titanium tantalum silicide (TiTaSi<sub>2</sub>) (Pmm2) | PET-OMAD-S (machine-learned potential) (remark: doubtful: it relaxed to a cell whose proportions differ from the given one's by over 8%) | isotropic shear modulus μ (Hill approximation): 70.75 GPa | Young's modulus (Voigt–Reuss–Hill average): 185.0 GPa
Ca<sub>2</sub>Mg<sub>4</sub>PBi<sub>3</sub> (P3m1) | PET-OMAD-S (machine-learned potential) | isotropic shear modulus μ (Hill approximation): 24.27 GPa | Young's modulus (Voigt–Reuss–Hill average): 60.24 GPa | C<sub>11</sub>: 71.27 GPa | C<sub>12</sub>: 28.03 GPa | C<sub>13</sub>: 22.81 GPa | C<sub>33</sub>: 60.91 GPa
intermetallic Fe<sub>6</sub>Co (C2/m) | EAM (force field) | isotropic shear modulus μ (Hill approximation): 77.65 GPa | Young's modulus (Voigt–Reuss–Hill average): 203.0 GPa | VRH Poisson's ratio: 0.307 | longitudinal sound speed in the polycrystalline material: 5.894 km/s | polycrystalline shear wave velocity: 3.109 km/s | Debye temperature Θ<sub>D</sub> from the average sound velocity: 456.7 K
intermetallic Fe<sub>2</sub>PtNi (Pmm2) | PET-OMat-S (machine-learned potential) | isotropic shear modulus μ (Hill approximation): 79.76 GPa | Young's modulus (Voigt–Reuss–Hill average): 205.0 GPa | VRH Poisson's ratio: 0.285 | longitudinal sound speed in the polycrystalline material: 4.704 km/s | polycrystalline shear wave velocity: 2.579 km/s | Debye temperature Θ<sub>D</sub> from the average sound velocity: 367.4 K
cadmium zinc sulfide (CdZn<sub>4</sub>S<sub>5</sub>) (I-4m2) | MACE-MPA-0 (machine-learned potential) | isotropic shear modulus μ (Hill approximation): 27.17 GPa | Young's modulus (Voigt–Reuss–Hill average): 71.71 GPa | C<sub>11</sub>: 112.1 GPa | C<sub>12</sub>: 28.91 GPa | C<sub>13</sub>: 56.42 GPa | C<sub>33</sub>: 90.09 GPa
Sc4YN5 (R-3m) | MACE-MPA-0 (machine-learned potential) | isotropic shear modulus μ (Hill approximation): 150.1 GPa | Young's modulus (Voigt–Reuss–Hill average): 352.9 GPa | C<sub>11</sub>: 380.1 GPa | C<sub>12</sub>: 82.66 GPa | C<sub>13</sub>: 75.34 GPa | C<sub>33</sub>: 404.9 GPa
indium lithium oxide (InLiO) (P4/mmm) | SevenNet-0 (machine-learned potential) | isotropic shear modulus μ (Hill approximation): 28.71 GPa | Young's modulus (Voigt–Reuss–Hill average): 74.51 GPa | C<sub>11</sub>: 127.4 GPa | C<sub>12</sub>: 33.14 GPa | C<sub>13</sub>: 1.80 GPa | C<sub>33</sub>: 233.5 GPa
SrScGeH (P-6m2) | PET-OMat-S+D3(BJ) (machine-learned potential) | isotropic shear modulus μ (Hill approximation): 29.81 GPa | Young's modulus (Voigt–Reuss–Hill average): 75.56 GPa | VRH Poisson's ratio: 0.267 | longitudinal sound speed in the polycrystalline material: 4.708 km/s | polycrystalline shear wave velocity: 2.654 km/s | Debye temperature Θ<sub>D</sub> from the average sound velocity: 322.6 K